PBEsol run on rhombohedral LuZnPO (space group R-3m, no. 166) finished: conduction-band effective mass = 0.33 m_e